DFT results

Crystal & Space group & Case & Method & Remark & Result \\
\hline
SrCaN2 & C2/m & (31-1)-oriented surface, Ca termination above Sr2N4, from the bulk band edges & HSE06 hybrid DFT & - & ionization potential 3.0 eV \\
trititanium aluminide & Pmmn & isolated Sc impurity & r2SCAN meta-GGA & it replaces Ti & heat of solution at saturation 0.35 eV; change of volume 6.7 Å³ per solute atom \\